First-principles data

[GGA-PBEsol] Mg2Zn3Al (R-3m, rhombohedral), +1.6% (0001) biaxial strain: electronic DOS in a window of about ±0.2 eV centered on the Fermi energy = 0.334 states/eV per atom, E_strained − E_unstrained = 3.259 meV atom⁻¹, ⟨σ_∥⟩ (tension positive) = 1.667 GPa
[WC+SOC] Pb2NH (P-3m1): electronic DOS in a window of about ±0.2 eV centered on the Fermi energy = 0.294 states/eV per atom, Fermi-surface average of v_F = 5.868 10⁵ m/s
[GGA-PBEsol] TiLi2 (P6/mmm): electronic DOS in a window of about ±0.2 eV centered on the Fermi energy = 0.897 states/eV per atom, Fermi-surface average of v_F = 3.305 10⁵ m/s, VRH shear modulus G = 18.95 GPa, Young's modulus (Voigt–Reuss–Hill average) = 48.68 GPa, single-crystal elastic constant C11 = 63.75 GPa, single-crystal elastic constant C12 = 26.32 GPa
[r2SCAN meta-GGA] Zr3Cu (P4/mmm, tetragonal): electronic DOS in a window of about ±0.2 eV centered on the Fermi energy = 0.791 states/eV per atom, ħω_p (directional average) = 3.446 eV, ρ × λ (directional average) = 16.64 10⁻¹⁶ Ω m²
[r2SCAN meta-GGA] Na3HgF6 (R3, rhombohedral), at 8 gigapascals (remark: doubtful: the average over energy may be far from the value at the Fermi level itself, and can even change the other way): electronic DOS in a window of about ±0.2 eV centered on the Fermi energy = 0.970 states/eV per atom
[HSE06 hybrid DFT] FeB-type zirconium monogermanide: electronic DOS in a window of about ±0.2 eV centered on the Fermi energy = 0.180 states/eV per atom
[N12] VMo6 (R-3m, rhombohedral): electronic DOS in a window of about ±0.2 eV centered on the Fermi energy = 0.545 states/eV per atom
[revTPSS] Ni2CuIn (P4/mmm, tetragonal), in the Pd2CuIn lattice: electronic DOS in a window of about ±0.2 eV centered on the Fermi energy = 0.454 states/eV per atom, Fermi-surface average of v_F = 3.683 10⁵ m/s, highest spin magnetic moment among all atomic sites = 0.000 μ_B
[vdW-DF-cx] MgPtPd2 (P4/mmm, tetragonal), -2% (001) biaxial strain: electronic DOS in a window of about ±0.2 eV centered on the Fermi energy = 0.981 states/eV per atom, Fermi-surface average of v_F = 3.798 10⁵ m/s, ⟨σ_∥⟩ (tension positive) = -3.115 GPa
[HSE03] Ru2PtAl3 (Cmmm, orthorhombic), at 4.5 gigapascals: electronic DOS in a window of about ±0.2 eV centered on the Fermi energy = 0.160 states/eV per atom
[r2SCAN+SOC] SrMgCu2Zn2 (P-3m1, trigonal): electronic DOS in a window of about ±0.2 eV centered on the Fermi energy = 0.422 states/eV per atom
[DFT-LDA] LuPtP (P-6m2): electronic DOS in a window of about ±0.2 eV centered on the Fermi energy = 0.374 states/eV per atom, Fermi-surface average of v_F = 5.919 10⁵ m/s